C36 TiCo2: calculated and measured properties

Lattice constant c: calculated: DFT-PBEsol 15.11 Å | measured: 15.37 Å (C36, MgNi2 type); 15.41 Å (C36, Co-rich)
Lattice constant a: calculated: DFT-PBEsol 4.641 Å | measured: 4.73 Å (C36, Co-rich); 4.72 Å (C36, MgNi2 type)